Computed values

According to DFT-r2SCAN, aravaipaite (Pb3AlF9·H2O) (space group No. 2) has a single-crystal elastic constant C11 of 79.7 GPa, a single-crystal elastic constant C12 of 43.6 GPa, a single-crystal elastic constant C13 of 46.5 GPa, a single-crystal elastic constant C22 of 73.1 GPa, a single-crystal elastic constant C23 of 48.5 GPa and a single-crystal elastic constant C33 of 80.8 GPa. At the DFT-r2SCAN level, TiIrCuZn (space group No. 119) shows a partial DOS of Ti 3d states at E_F per eV and Ti atom of 0.78, a partial DOS of Ir 5d states at E_F per eV and Ir atom of 0.29, a partial DOS of Cu 3d states at E_F per eV and Cu atom of 0.16 and a partial DOS of Zn 3d states at E_F per eV and Zn atom of 0.012. According to r²SCAN+U, Ba2PuNbO6 (space group C2/m) has a mean Bader effective charge Q_B of Ba of 1.58 e, a mean Bader effective charge Q_B of Pu of 2.08 e, a mean Bader effective charge Q_B of Nb of 2.84 e and a mean Bader effective charge Q_B of O of -1.35 e. According to r²SCAN+rVV10, Cs3Ce2DyS6 (space group No. 12) has a first-neighbor distance r(Dy–S) of 2.78 Å, a first-neighbor distance r(Ce–S) of 2.87 Å and a first-neighbor distance r(Cs–S) of 3.47 Å.